According to HSE06 on r2SCAN+rVV10 geometries, polar orthorhombic (Pca21) Hf0.5Zr0.5O2 with Se on 1.56% of the anion sites (unstressed, a single quasi-random Hf16Zr16O63Se supercell, uniform P reversal in which polar and spacer layers trade places) (remark: another path to the same state is lower) has a theoretical band gap (at the transition state) of 4.78 eV.